Relaxed structures from a DFT study of these cases:
- an N vacancy with added H near the interface of SiO2 on the polar faces of GaN
- an N vacancy near the interface of SiO2 on the polar faces of GaN

They can include metastable forms and reference structures, such as a clean host or a free molecule. Learned potentials proposed many of the starting structures, and made any amorphous part.

A periodic cell (Ga79H7N74O73Si33, charge -4), relaxed in r2SCAN:
266
Lattice="11.4786 0 0 -0.4415 11.4701 0 0.483 -0.349 25.1699" pbc="T T T"
N 2.322 8.913 0.399
N 8.486 7.281 0.472
N 9.413 4.249 0.646
N 5.431 8.084 0.646
N 4.625 11.186 0.573
N 6.282 4.95 0.695
N 3.254 5.795 0.683
N 0.15 6.537 0.675
N 1.926 0.533 0.82
N 1.049 3.536 0.815
N 10.745 9.648 0.772
N 7.752 10.441 0.786
N 10.349 1.257 0.865
N 7.228 1.998 0.851
N 4.154 2.794 0.937
Ga 10.3 7.814 1.22
Ga 4.098 9.42 1.211
Ga 8.05 5.502 1.251
Ga 1.909 7.122 1.258
Ga 7.218 8.636 1.296
Ga 1.059 10.161 1.32
Ga 6.791 0.194 1.382
Ga 3.757 0.959 1.357
Ga 9.008 2.502 1.42
Ga 2.801 4.061 1.436
Ga 11.154 4.802 1.351
Ga 5.034 6.269 1.359
Ga 0.596 1.776 1.49
Ga 5.923 3.265 1.519
Ga 9.485 10.958 1.476
N 8.111 5.576 3.205
N 1.941 7.115 3.213
N 10.317 7.856 3.169
N 7.209 8.634 3.211
N 4.122 9.395 3.185
N 6.79 0.207 3.317
N 3.726 0.971 3.309
N 8.992 2.506 3.345
N 2.813 4.048 3.35
N 11.191 4.791 3.281
N 5.035 6.325 3.28
N 1.062 10.145 3.256
N 0.625 1.751 3.388
N 5.927 3.279 3.412
N 9.457 10.917 3.378
Ga 0.155 6.592 3.899
Ga 8.558 7.368 3.867
Ga 5.453 8.123 3.913
Ga 2.385 8.881 3.929
Ga 1.957 0.455 3.966
Ga 10.328 1.243 4.022
Ga 7.24 1.986 4.029
Ga 4.15 2.763 4.015
Ga 1.04 3.547 4.006
Ga 9.416 4.311 3.97
Ga 6.387 5.086 4.012
Ga 3.265 5.846 3.952
Ga 10.775 9.607 3.952
Ga 7.674 10.394 3.971
Ga 4.588 11.153 3.965
N 8.576 7.468 5.743
N 0.165 6.584 5.842
N 1.958 0.457 5.89
N 10.345 1.225 5.933
N 7.235 2.001 5.945
N 4.168 2.776 5.937
N 1.054 3.529 5.916
N 9.426 4.294 5.873
N 6.4 5.105 5.929
N 3.279 5.843 5.873
N 5.465 8.126 5.853
N 2.395 8.881 5.867
N 10.801 9.632 5.88
N 7.674 10.428 5.896
N 4.594 11.159 5.903
Ga 2.82 4.063 6.549
Ga 11.169 4.793 6.54
Ga 1.931 7.091 6.523
Ga 10.293 7.85 6.548
Ga 7.238 8.631 6.544
Ga 6.804 0.218 6.591
Ga 3.712 0.978 6.563
Ga 0.64 1.731 6.583
Ga 9.013 2.514 6.587
Ga 5.959 3.338 6.616
Ga 5.055 6.339 6.591
Ga 4.158 9.373 6.574
Ga 1.069 10.151 6.564
Ga 9.458 10.897 6.558
Ga 8.193 5.71 6.724
H 8.224 4.586 8.338
N 1.909 7.072 8.445
N 6.798 0.211 8.523
N 3.706 0.981 8.483
N 0.674 1.7 8.503
N 9.044 2.293 8.492
N 5.958 3.348 8.548
N 2.804 4.062 8.454
N 11.163 4.731 8.465
N 4.999 6.338 8.52
N 10.254 7.805 8.488
N 7.172 8.684 8.481
N 4.137 9.37 8.526
N 1.063 10.143 8.499
N 9.477 10.835 8.482
Ga 8.271 7.087 8.983
Ga 4.156 2.812 9.067
Ga 0.129 6.533 9.058
Ga 2.348 8.836 9.13
Ga 10.778 9.569 9.132
Ga 4.584 11.19 9.116
Ga 10.404 1.134 9.169
Ga 7.239 2.007 9.182
Ga 1.063 3.501 9.168
Ga 9.458 4.056 9.185
Ga 3.256 5.823 9.171
Ga 5.487 8.075 9.201
Ga 7.709 10.39 9.179
Ga 1.967 0.447 9.256
Ga 6.468 5.191 9.399
N 4.067 2.792 10.942
N 10.386 1.203 11.047
N 0.172 6.57 10.967
N 7.193 1.976 11.139
N 1.049 3.567 11.059
N 9.431 4.179 11.103
N 3.267 5.847 11.081
N 2.398 8.823 11.072
N 10.841 9.591 11.106
N 7.753 10.383 11.117
N 4.584 11.188 11.072
N 2.006 0.412 11.23
N 8.526 7.298 11.237
N 5.498 8.081 11.24
Ga 10.304 7.795 11.432
Ga 4.153 9.389 11.447
N 6.222 4.975 11.476
Ga 6.83 0.171 11.724
Ga 3.755 1.073 11.709
Ga 2.779 4.058 11.745
Ga 11.202 4.792 11.665
Ga 9.559 10.927 11.713
Ga 9.032 2.374 11.774
Ga 5.771 3.139 11.766
Ga 8.089 5.46 11.773
Ga 1.901 7.037 11.788
Ga 1.115 10.1 11.842
Ga 7.292 8.637 11.894
Ga 4.915 6.305 12.013
Ga 0.634 1.8 12.166
O 4.854 1.969 13.212
H 2.913 4.078 13.268
H 1.791 6.935 13.302
O 11.086 5.362 13.401
O 6.058 11.192 13.437
O 8.864 1.794 13.51
O 8.394 5.192 13.546
O 10.036 11.11 13.47
O 1.354 9.606 13.593
O 7.34 8.906 13.724
O 4.676 6.44 13.858
Si 9.788 5.29 14.318
Si 9.625 0.664 14.382
Si 6.883 10.27 14.461
Si 4.883 2.334 14.794
O 6.019 3.514 14.918
Si 2.209 9.431 14.916
O 3.332 10.616 14.937
O 2.994 8.03 15.135
O 8.1 11.142 15.123
Si 3.798 6.625 15.185
O 3.434 2.842 15.31
O 9.895 4.027 15.324
O 9.716 6.627 15.298
O 2.702 5.409 15.391
O 10.512 1.424 15.543
O 5.816 10.036 15.695
O 5.309 1.099 15.754
O 0.877 3.356 15.827
Si 2.395 3.911 15.93
Si 4.54 10.99 15.946
Si 10.803 2.932 16.049
O 7.369 5.677 16.044
Si 6.753 4.164 16.201
O 1.313 9.608 16.249
Si 8.554 6.764 16.39
O 4.695 6.672 16.603
O 8.148 8.337 16.619
O 7.802 3.103 16.82
O 10.32 9.888 16.907
O 5.589 4.326 17.334
O 2.645 3.965 17.521
Si 8.841 9.535 17.469
Si 0.336 9.61 17.487
O 4.03 10.752 17.476
O 10.294 2.999 17.633
O 7.84 10.78 17.755
Si 5.219 5.807 17.881
O 9.091 6.325 17.869
Si 8.743 3.004 18.137
O 0.421 8.188 18.302
O 0.794 10.805 18.513
O 6.562 6.297 18.716
Si 2.669 4.774 18.889
Si 4.672 -0.197 18.982
O 8.411 1.651 18.954
O 4.029 5.662 18.978
O 1.392 5.766 19.038
O 9.214 9.066 18.995
Si 7.806 0.163 19.054
O 8.33 4.229 19.145
Si 8.105 5.839 19.057
O 6.216 0.202 19.195
O 3.814 1.167 19.208
Si 0.926 7.239 19.515
O 2.652 3.6 19.994
O 3.792 10.072 19.997
Si 1.03 -0.222 20.062
O 2.228 7.92 20.196
Si 2.996 2.056 20.295
Si 9.292 10.003 20.32
O 1.563 1.269 20.412
O 7.943 10.886 20.386
O 10.493 11.09 20.379
O 8.573 6.518 20.451
O 11.202 7.021 20.602
Si 2.706 9.291 20.912
O 1.394 10.235 21.028
Si 9.75 7.281 21.26
O 9.493 8.872 21.437
O 3.952 2.186 21.592
O 5.331 0.055 22.32
O 3.193 8.901 22.41
Si 4.843 1.515 22.753
O 9.66 6.748 22.808
O 5.731 9.012 23.36
O 6.079 2.287 23.467
O 4.934 4.504 23.473
O 11.091 4.638 23.478
O 2.356 5.119 23.51
O 1.091 7.719 23.504
O 9.832 2.28 23.553
O 8.381 4.423 23.568
O 7 6.626 23.62
O 7.809 -0.197 23.726
O 1.155 1.238 23.687
O 9.935 10.72 23.746
O 4.311 6.95 23.757
Si 2.287 8.748 23.773
O 8.353 8.703 23.774
O 1.714 10.278 23.822
Ga 5.621 10.751 23.772
O 3.717 1.137 23.918
Ga 6.625 4.043 23.941
Ga 0.781 5.948 23.91
Si 8.55 7.12 23.924
Si 9.82 3.816 24.003
Ga 10.893 0.949 24.083
Si 3.804 5.432 24.068
Si 5.756 7.617 24.059
Si 2.351 0.35 24.244
Si 8.475 10.24 24.196
H 11.178 9.425 24.928
H 7.682 1.613 24.996
H 1.546 3.134 24.963
H 4.699 2.464 25.093

A periodic cell (Ga79H7N74O73Si33, charge -3, net moment 1 μB), relaxed in r2SCAN:
266
Lattice="11.4786 0 0 -0.4415 11.4701 0 0.483 -0.349 25.1699" pbc="T T T"
N 2.31 8.891 0.398
N 8.475 7.253 0.478
N 9.402 4.222 0.648
N 5.425 8.064 0.647
N 4.615 11.16 0.57
N 6.267 4.925 0.698
N 3.24 5.774 0.678
N 0.135 6.52 0.676
N 1.912 0.506 0.823
N 7.217 1.966 0.843
N 1.039 3.509 0.81
N 10.731 9.615 0.79
N 7.743 10.409 0.799
N 10.341 1.226 0.866
N 4.135 2.766 0.931
Ga 8.036 5.476 1.24
Ga 10.28 7.784 1.232
Ga 4.085 9.396 1.206
Ga 3.744 0.929 1.348
Ga 11.149 4.779 1.332
Ga 5.017 6.251 1.345
Ga 1.896 7.103 1.252
Ga 7.211 8.604 1.306
Ga 1.047 10.134 1.321
Ga 6.778 0.162 1.376
Ga 8.996 2.468 1.4
Ga 2.789 4.04 1.426
Ga 0.585 1.751 1.487
Ga 5.907 3.229 1.496
Ga 9.475 10.93 1.482
N 8.093 5.542 3.208
N 1.921 7.095 3.217
N 10.286 7.826 3.199
N 7.207 8.596 3.238
N 4.112 9.371 3.191
N 6.78 0.176 3.321
N 3.71 0.945 3.309
N 8.98 2.469 3.331
N 2.804 4.028 3.347
N 11.191 4.771 3.269
N 5.013 6.31 3.272
N 1.043 10.12 3.266
N 0.612 1.728 3.392
N 5.908 3.239 3.396
N 9.443 10.889 3.392
Ga 9.421 4.269 3.909
Ga 3.245 5.828 3.944
Ga 0.143 6.569 3.898
Ga 8.537 7.322 3.891
Ga 5.438 8.102 3.915
Ga 2.373 8.86 3.926
Ga 1.944 0.43 3.963
Ga 10.317 1.216 4.015
Ga 7.228 1.957 4.011
Ga 4.132 2.735 4.002
Ga 1.035 3.524 3.992
Ga 6.345 5.05 3.952
Ga 10.762 9.581 3.958
Ga 7.659 10.367 3.975
Ga 4.574 11.13 3.959
N 9.447 4.252 5.812
N 8.539 7.362 5.822
N 1.941 0.433 5.898
N 10.331 1.205 5.941
N 7.228 1.981 5.938
N 4.151 2.755 5.937
N 1.051 3.508 5.91
N 6.34 5.066 5.879
N 3.261 5.831 5.877
N 0.147 6.569 5.856
N 5.455 8.108 5.87
N 2.379 8.868 5.874
N 10.769 9.594 5.903
N 7.663 10.383 5.914
N 4.584 11.146 5.908
Ga 2.811 4.051 6.54
Ga 11.18 4.772 6.528
Ga 8.129 5.567 6.501
Ga 1.917 7.083 6.524
Ga 6.794 0.197 6.583
Ga 3.697 0.96 6.559
Ga 0.632 1.716 6.57
Ga 9.005 2.5 6.561
Ga 5.935 3.303 6.591
Ga 5.029 6.33 6.583
Ga 10.275 7.817 6.568
Ga 7.218 8.597 6.578
Ga 4.141 9.365 6.569
Ga 1.049 10.13 6.564
Ga 9.44 10.879 6.558
H 8.593 5.076 8.025
N 6.796 0.234 8.527
N 3.702 0.998 8.492
N 0.662 1.708 8.504
N 9.021 2.423 8.488
N 5.994 3.405 8.536
N 2.816 4.07 8.456
N 11.224 4.74 8.461
N 4.976 6.362 8.526
N 1.896 7.091 8.454
N 10.17 7.758 8.524
N 7.178 8.668 8.527
N 4.125 9.392 8.53
N 1.031 10.136 8.514
N 9.455 10.867 8.495
Ga 10.368 1.191 9.128
Ga 4.172 2.834 9.059
Ga 1.079 3.505 9.148
Ga 0.128 6.54 9.067
Ga 2.34 8.85 9.139
Ga 10.74 9.57 9.139
Ga 4.579 11.206 9.119
Ga 1.956 0.449 9.237
Ga 7.24 2.038 9.175
Ga 9.475 4.185 9.18
Ga 3.237 5.836 9.173
Ga 8.271 7.156 9.239
Ga 5.455 8.106 9.207
Ga 7.692 10.41 9.186
Ga 6.441 5.254 9.344
N 4.074 2.82 10.937
N 10.372 1.226 11.021
N 0.174 6.58 10.981
N 7.196 1.999 11.134
N 1.04 3.553 11.068
N 9.435 4.202 11.118
N 3.259 5.854 11.089
N 2.391 8.848 11.083
N 10.831 9.601 11.122
N 7.748 10.409 11.129
N 4.576 11.209 11.081
N 1.991 0.45 11.253
N 8.525 7.331 11.297
N 5.492 8.107 11.251
N 6.245 5.019 11.411
Ga 10.325 7.808 11.485
Ga 4.143 9.413 11.495
Ga 6.821 0.2 11.731
Ga 3.776 1.101 11.717
Ga 5.782 3.176 11.746
Ga 11.199 4.811 11.68
Ga 9.547 10.94 11.716
Ga 9.017 2.41 11.773
Ga 2.785 4.072 11.751
Ga 8.097 5.469 11.812
Ga 1.906 7.057 11.805
Ga 0.601 1.782 11.91
Ga 7.269 8.677 11.931
Ga 1.109 10.109 11.864
Ga 4.92 6.328 12.005
O 4.873 2.017 13.204
H 2.84 4.044 13.277
H 1.783 6.952 13.316
O 11.085 5.378 13.411
O 6.075 11.229 13.446
O 10.112 11.214 13.438
O 8.894 1.842 13.507
O 8.395 5.197 13.572
O 1.36 9.639 13.612
O 7.349 8.939 13.746
O 4.702 6.417 13.847
Si 9.793 5.311 14.342
Si 9.659 0.712 14.378
Si 6.9 10.312 14.477
Si 4.904 2.368 14.797
O 6.046 3.54 14.916
Si 2.236 9.447 14.925
O 3.351 10.64 14.941
O 3.044 8.051 15.088
O 8.147 11.17 15.095
Si 3.829 6.637 15.178
O 3.449 2.874 15.297
O 9.912 4.054 15.345
O 9.723 6.657 15.299
O 2.719 5.435 15.384
O 10.555 1.464 15.528
O 5.319 1.129 15.75
O 5.843 10.087 15.712
O 0.897 3.384 15.812
Si 2.415 3.941 15.937
O 7.389 5.696 16.048
Si 4.551 11.022 15.96
Si 10.827 2.964 16.071
Si 6.774 4.183 16.21
O 1.35 9.59 16.264
Si 8.568 6.787 16.406
O 4.721 6.689 16.592
O 8.163 8.359 16.629
O 7.824 3.12 16.824
O 10.35 9.884 16.902
O 5.602 4.344 17.331
O 2.659 3.987 17.523
Si 8.874 9.546 17.484
Si 0.362 9.605 17.498
O 4.037 10.777 17.481
O 10.313 3.012 17.645
O 7.885 10.803 17.752
Si 5.237 5.827 17.88
O 9.111 6.341 17.877
Si 8.757 3.019 18.149
O 0.437 8.185 18.311
O 0.81 10.807 18.516
O 6.58 6.316 18.71
Si 2.689 4.79 18.898
Si 4.695 -0.194 18.996
O 8.427 1.665 18.961
O 4.043 5.689 18.97
O 9.245 9.078 19.006
Si 7.833 0.171 19.058
O 8.344 4.246 19.149
O 1.407 5.771 19.054
Si 8.12 5.856 19.064
O 6.243 0.198 19.185
O 3.841 1.169 19.23
Si 0.938 7.244 19.532
O 2.693 3.612 19.995
O 3.822 10.062 19.997
Si 1.05 -0.207 20.064
O 2.234 7.932 20.21
Si 3.011 2.064 20.304
Si 9.315 10.01 20.336
O 1.568 1.293 20.394
O 7.967 10.894 20.389
O 10.517 11.094 20.395
O 8.58 6.534 20.457
O 11.21 7.023 20.612
Si 2.727 9.301 20.92
O 1.432 10.269 21.032
Si 9.76 7.286 21.273
O 9.505 8.876 21.452
O 3.943 2.183 21.617
O 5.342 0.044 22.306
O 3.198 8.909 22.424
Si 4.839 1.493 22.761
O 9.664 6.735 22.814
O 5.734 8.988 23.351
O 6.067 2.265 23.488
O 4.927 4.489 23.466
O 11.084 4.61 23.483
O 2.344 5.098 23.508
O 1.089 7.694 23.492
O 9.819 2.252 23.56
O 8.375 4.406 23.571
O 6.994 6.599 23.622
O 7.804 -0.222 23.74
O 1.148 1.22 23.689
O 4.303 6.934 23.758
Si 2.276 8.729 23.771
O 8.343 8.675 23.782
O 1.674 10.248 23.832
Ga 5.615 10.726 23.76
O 9.929 10.689 23.759
O 3.715 1.084 23.919
Ga 6.616 4.026 23.935
Ga 0.769 5.929 23.903
Si 8.543 7.092 23.926
Si 9.812 3.79 24.001
Ga 10.886 0.921 24.078
Si 3.793 5.413 24.06
Si 5.752 7.597 24.055
Si 2.336 0.319 24.243
Si 8.467 10.21 24.205
H 11.163 9.388 24.944
H 7.668 1.576 24.988
H 1.539 3.101 24.958
H 4.679 2.436 25.086

A periodic cell (Ga79H7N74O73Si33, charge -2), relaxed in r2SCAN:
266
Lattice="11.4786 0 0 -0.4415 11.4701 0 0.483 -0.349 25.1699" pbc="T T T"
N 2.298 8.891 0.414
N 8.462 7.258 0.481
N 4.596 11.158 0.575
N 9.385 4.228 0.661
N 6.251 4.928 0.709
N 3.224 5.776 0.691
N 0.123 6.519 0.681
N 5.408 8.059 0.651
N 1.893 0.512 0.832
N 1.018 3.516 0.826
N 10.718 9.623 0.784
N 7.726 10.412 0.795
N 10.322 1.236 0.873
N 7.198 1.973 0.855
N 4.111 2.773 0.944
Ga 8.018 5.48 1.237
Ga 10.272 7.791 1.213
Ga 4.073 9.393 1.205
Ga 3.726 0.932 1.342
Ga 11.127 4.784 1.341
Ga 1.882 7.102 1.255
Ga 7.192 8.61 1.287
Ga 1.033 10.139 1.314
Ga 6.76 0.164 1.365
Ga 8.977 2.475 1.407
Ga 2.766 4.045 1.439
Ga 4.999 6.25 1.351
Ga 0.567 1.757 1.491
Ga 5.884 3.233 1.501
Ga 9.458 10.938 1.47
N 8.07 5.552 3.212
N 1.907 7.089 3.226
N 10.285 7.837 3.179
N 7.18 8.607 3.217
N 4.096 9.363 3.195
N 6.753 0.176 3.312
N 3.69 0.942 3.31
N 8.954 2.483 3.347
N 11.157 4.774 3.287
N 4.992 6.305 3.283
N 1.035 10.123 3.262
N 0.588 1.736 3.402
N 5.877 3.242 3.405
N 2.771 4.03 3.363
N 9.424 10.898 3.382
Ga 8.527 7.352 3.837
Ga 9.388 4.283 3.924
Ga 0.126 6.572 3.896
Ga 5.423 8.095 3.912
Ga 2.357 8.855 3.926
Ga 10.751 9.595 3.933
Ga 1.921 0.434 3.957
Ga 10.291 1.224 4.013
Ga 7.197 1.952 4.002
Ga 4.096 2.731 4
Ga 1 3.532 4.01
Ga 6.323 5.047 3.953
Ga 3.228 5.824 3.96
Ga 7.639 10.373 3.952
Ga 4.551 11.124 3.953
N 8.547 7.418 5.742
N 1.91 0.442 5.895
N 10.291 1.224 5.943
N 7.184 1.962 5.925
N 4.098 2.744 5.935
N 0.992 3.526 5.937
N 9.384 4.281 5.86
N 6.338 5.048 5.895
N 3.256 5.815 5.899
N 0.133 6.567 5.854
N 5.448 8.082 5.873
N 2.367 8.852 5.875
N 10.765 9.623 5.871
N 7.642 10.389 5.889
N 4.555 11.124 5.906
Ga 8.114 5.636 6.397
Ga 1.903 7.066 6.54
Ga 10.286 7.85 6.524
Ga 7.214 8.605 6.54
Ga 1.044 10.127 6.549
Ga 9.42 10.881 6.537
Ga 6.764 0.176 6.572
Ga 3.67 0.94 6.553
Ga 0.596 1.72 6.567
Ga 8.942 2.504 6.557
Ga 5.884 3.266 6.58
Ga 2.766 4.041 6.556
Ga 11.123 4.797 6.572
Ga 5.029 6.302 6.606
Ga 4.13 9.335 6.576
H 8.338 6.143 7.889
N 6.763 0.154 8.516
N 3.66 0.924 8.492
N 0.607 1.708 8.516
N 8.915 2.443 8.472
N 5.835 3.219 8.505
N 2.716 4.046 8.479
N 11.002 4.779 8.504
N 1.916 7.036 8.468
N 10.293 7.862 8.463
N 7.215 8.61 8.494
N 4.15 9.305 8.537
N 1.064 10.126 8.492
N 9.434 10.865 8.468
N 5.115 6.233 8.56
Ga 10.271 1.207 9.055
Ga 4.052 2.759 9.07
Ga 0.932 3.547 9.134
Ga 0.106 6.558 9.133
Ga 2.343 8.804 9.138
Ga 4.553 11.134 9.124
Ga 1.928 0.417 9.194
Ga 7.157 1.953 9.159
Ga 9.126 4.246 9.249
Ga 3.279 5.788 9.188
Ga 8.55 7.379 9.225
Ga 5.51 8.013 9.224
Ga 10.78 9.613 9.169
Ga 7.687 10.377 9.174
Ga 6.514 4.916 9.351
N 10.274 1.217 10.956
N 4.029 2.782 10.95
N 0.134 6.58 11.021
N 7.152 1.955 11.117
N 0.971 3.494 11.094
N 3.241 5.803 11.1
N 2.373 8.82 11.075
N 10.84 9.62 11.093
N 7.748 10.378 11.12
N 4.549 11.159 11.098
N 9.402 4.179 11.162
N 8.523 7.279 11.159
N 5.49 8.06 11.239
N 1.97 0.442 11.27
N 6.242 4.957 11.415
Ga 0.533 1.685 11.508
Ga 4.128 9.346 11.481
Ga 6.811 0.154 11.725
Ga 3.778 1.069 11.734
Ga 11.144 4.829 11.684
Ga 9.56 10.905 11.704
Ga 8.948 2.415 11.771
Ga 5.749 3.132 11.772
Ga 2.747 4.034 11.764
Ga 8.088 5.474 11.823
Ga 1.864 7.021 11.809
Ga 7.293 8.613 11.902
Ga 1.077 10.061 11.872
Ga 4.92 6.275 11.994
Ga 10.317 7.831 11.968
O 4.87 2.018 13.221
O 10.775 0.017 13.309
H 2.72 3.942 13.288
H 1.828 6.95 13.327
O 6.584 -0.174 13.467
O 8.921 1.885 13.512
O 11.167 5.178 13.465
O 8.449 5.303 13.577
O 1.459 9.712 13.613
O 7.272 8.911 13.707
O 4.737 6.356 13.83
Si 9.751 0.767 14.336
Si 9.849 5.307 14.359
Si 6.961 10.315 14.445
Si 4.929 2.389 14.819
O 6.085 3.55 14.912
Si 2.322 9.461 14.925
O 8.324 11.081 14.943
O 3.129 8.062 15.028
O 3.447 10.644 14.953
Si 3.876 6.632 15.161
O 3.467 2.897 15.299
O 9.829 6.631 15.345
O 9.874 4.046 15.375
O 2.744 5.455 15.38
O 10.595 1.493 15.528
O 5.961 10.161 15.734
O 5.352 1.162 15.778
O 0.906 3.419 15.802
Si 2.429 3.967 15.937
Si 4.631 11.045 15.982
Si 10.839 2.996 16.092
O 7.457 5.691 16.061
Si 6.819 4.188 16.215
O 1.438 9.567 16.267
Si 8.645 6.778 16.419
O 4.77 6.702 16.568
O 8.243 8.357 16.615
O 7.837 3.103 16.846
O 10.431 9.878 16.894
O 5.632 4.36 17.319
O 2.67 4.004 17.521
Si 8.953 9.543 17.473
Si 0.438 9.595 17.496
O 4.099 10.772 17.49
O 10.339 3.025 17.666
O 7.982 10.822 17.727
Si 5.276 5.846 17.866
O 9.158 6.346 17.904
Si 8.78 3.024 18.166
O 0.494 8.182 18.321
O 0.885 10.802 18.51
O 6.613 6.332 18.704
Si 2.73 4.804 18.898
O 4.073 5.718 18.946
Si 4.758 -0.211 19.011
Si 7.9 0.165 19.044
O 8.472 1.667 18.978
O 9.308 9.072 18.998
O 1.444 5.771 19.086
Si 8.147 5.864 19.074
O 6.31 0.171 19.175
O 8.358 4.252 19.161
O 3.91 1.153 19.265
Si 0.973 7.244 19.553
Si 1.107 -0.194 20.049
O 2.771 3.621 19.985
O 3.887 10.039 20.008
O 2.257 7.94 20.249
Si 3.055 2.07 20.3
Si 9.374 10.005 20.327
O 1.602 1.318 20.36
O 8.026 10.885 20.377
O 10.578 11.086 20.384
O 8.597 6.539 20.473
O 11.236 7.02 20.625
Si 2.771 9.313 20.933
O 1.503 10.314 21.04
Si 9.784 7.288 21.279
O 9.545 8.88 21.457
O 3.943 2.195 21.645
O 5.335 0.05 22.31
O 3.212 8.928 22.453
Si 4.833 1.494 22.778
O 9.675 6.739 22.826
O 5.733 8.986 23.364
O 6.058 2.26 23.522
O 4.916 4.484 23.484
O 11.077 4.603 23.5
O 2.332 5.086 23.523
O 1.092 7.69 23.502
O 9.79 2.254 23.577
O 8.363 4.42 23.59
O 6.987 6.6 23.627
O 7.789 -0.215 23.749
O 1.136 1.229 23.702
O 4.29 6.93 23.766
Si 2.269 8.733 23.777
O 8.338 8.677 23.78
Ga 5.603 10.723 23.757
O 9.918 10.697 23.768
O 3.708 1.071 23.935
Ga 6.606 4.025 23.94
Ga 0.76 5.926 23.901
Si 8.538 7.093 23.92
O 1.65 10.245 23.852
Si 9.797 3.793 24.011
Ga 10.871 0.93 24.078
Si 3.78 5.41 24.068
Si 5.74 7.59 24.056
Si 2.32 0.32 24.248
Si 8.454 10.214 24.198
H 11.153 9.403 24.939
H 7.65 1.589 24.999
H 1.518 3.112 24.973
H 4.654 2.451 25.099
